DFT results

| Crystal | Functional | Remark | Result |
|---|---|---|---|
| C diffusion along the Cu Σ5(001) twist GB (fcc) | r2SCAN meta-GGA | this method missed its lab check | Q = E_f + E_m along [310] (E_f = 0 if no defect must form) 0.70 eV |
| diffusion of Ru through the fcc Rh lattice | r2SCAN meta-GGA | this method missed its lab check; not relaxed in its magnetic state | Q = E_f + E_m (E_f = 0 if no defect must form) 3.91 eV |